Compound; Space group; Case; Method; Remark; Result
tin germanide (SnGe); #2; neutral Sn vacancy (VSn) (site 2 of 3), 24-atom cell, Ge-rich; hybrid DFT (HSE06); doubtful: it includes the strain energy of another functional's geometry; E_form 2.3 eV
Li2O; Pnma; (010) surface, 7.7 Å film; PBEsol+D3; -; valence band maximum below the vacuum level 4.0 eV
VRh5 intermetallic; #65; -; LDA (VWN); -; calculated electronic band gap 0.0 eV
NbNi2 intermetallic; #139; -; DFT (PBEsol); -; incompressibility 222 GPa
InGaSTe; #164; -; r²SCAN+D3(BJ); -; ΔE_f -0.5 eV/atom
WMo; Fd-3m; (111) surface, 10.9 Å film; TM; -; E_vac − E_F 4.2 eV
MgPt6Al intermetallic; #123; neutral Mg-on-Pt antisite (MgPt) (next to 4 Al and 8 Pt), 32-atom cell, from the pure elements; vdW-DF-cx; doubtful: it includes the strain energy of another functional's geometry; E_form -0.9 eV
SrNi3Ge2; P63/mmc; (10-10) surface, 3.5 Å film; DFT (r2SCAN); -; "mean nearest-neighbour (NN) spacing 2.433 Å; geometric slab thickness excluding atomic radii 2.747 Å; closest atom–atom distance 2.204 Å"
Nb8Ni3Pt; C2/m; -; optPBE-vdW; -; ΔE_f -0.2 eV/atom
potassium rhenium hydride (K3ReH6); #225; (110) face, 9.0 Å film; DFT (LDA); -; E_vac − E_F 2.3 eV
(111) Rb2PoBr6 surface; #225; 6.2 Å film; DFT (r2SCAN); -; conduction band minimum below the vacuum level 3.7 eV
YRhPdZn intermetallic; #216; (110) face, 4.5 Å film; DFT (LDA); -; E_vac − E_F 3.3 eV
La2ScGe2; P4/mbm; (100) surface, 7.5 Å film; HISS+SOC; -; calculated electronic band gap 0.0 eV
gallium aluminum nitride (Ga5Al2N7); #44; -; DFT (r2SCAN); -; "cell parameter a 3.154 Å; unit-cell parameter b 22.09 Å; c 4.460 Å"
CoAsO4; C2/m; sheet, 4 layers; HSE06+D3; -; conduction band minimum below the vacuum level 5.2 eV
(010) Sc6GeTe5 surface; #12; 6.1 Å film; DFT (PBEsol); -; E_vac − E_F 3.4 eV
vanadium selenide (V5Se4); #87; (101) face, 12.3 Å film; OFR2; doubtful: it includes the strain energy of another functional's geometry; γ_surf 1.3 J m⁻²
Pt4Ag intermetallic; #12; (001) face, 17.9 Å film; r²SCAN+rVV10; -; D(E) averaged from about 0.2 eV below to about 0.2 eV above E_F 1.373 states/eV per atom
Ca5AuZn4 intermetallic; #123; -; DFT (PBEsol); -; D(E) averaged from about 0.4 eV below to about 0.4 eV above E_F 0.664 states/eV per atom
La3AlO; Cmcm; (100) surface, 5.7 Å film; hybrid DFT (HSE06); doubtful: it includes the strain energy of another functional's geometry; γ_surf 0.9 J m⁻²
fluorite PuO2; -; neutral interstitial Li (Li(i)), 24-atom cell; hybrid DFT (HSE06); doubtful: the cells may be in different spin or electronic states, so their differences needn't come from the stated change; D(E) averaged from about 0.4 eV below to about 0.4 eV above E_F 0.294 states/eV per atom
BaSc2Se4O12; #2; -; B3PW91; -; "calculated largest eigenvalue gap in the neighborhood of the Fermi level 5.946 eV; calculated E_LUMO − E_HOMO 5.946 eV"
zirconium tantalum nitride (ZrTa2N4); #63; neutral N vacancy (VN) (next to 2 Ta and 2 Zr), 42-atom cell, from the pure elements; rev-vdW-DF2; doubtful: it includes the strain energy of another functional's geometry; E_form 3.3 eV
gallium titanium oxide (Ga2Ti2O7); #14; substitutional Cd impurity at the Ga site (CdGa), 1 in 8; hybrid DFT (HSE06); -; substitution energy E_sub 4.0 eV
Au3Ag5In4 intermetallic; #156; neutral Ag-on-In antisite (AgIn) (site 2 of 4), 48-atom cell; DFT (r2SCAN); -; D(E) averaged from about 0.4 eV below to about 0.4 eV above E_F 0.283 states/eV per atom
BeHg4Te5; Cm; (010) surface, 4.5 Å film; HSEsol; -; calculated direct band gap 2.186 eV
HfPd intermetallic; #63; substitutional Zn impurity at the Pd site (ZnPd), 1 in 12; DFT (LDA); doubtful: it includes the strain energy of another functional's geometry; substitution energy E_sub 1.2 eV
strontium copper nickel phosphide (SrCuNiP2); #119; (100) face, 12.0 Å film; DFT (LDA); -; D(E) averaged from about 0.2 eV below to about 0.2 eV above E_F 0.375 states/eV per atom
moncheite (PtTe2); -; substitutional Sn impurity at the Te site (SnTe), 8.33% Sn; r²SCAN+SOC; -; D(E) averaged from about 0.4 eV below to about 0.4 eV above E_F 0.311 states/eV per atom
Ru4CuAl5 intermetallic; #123; -; PET-OMAD-S (machine-learned potential); without LO-TO splitting; maximum zone-center phonon frequency (no LO-TO splitting) 366 cm-1
(100) Sr3AsBi surface; #59; 7.2 Å film; hybrid DFT (HSE06); -; conduction band minimum below the vacuum level 3.6 eV
MoIr5 intermetallic; #12; (010) face, 7.7 Å film; DFT (PBEsol); -; γ_surf 3.5 J m⁻²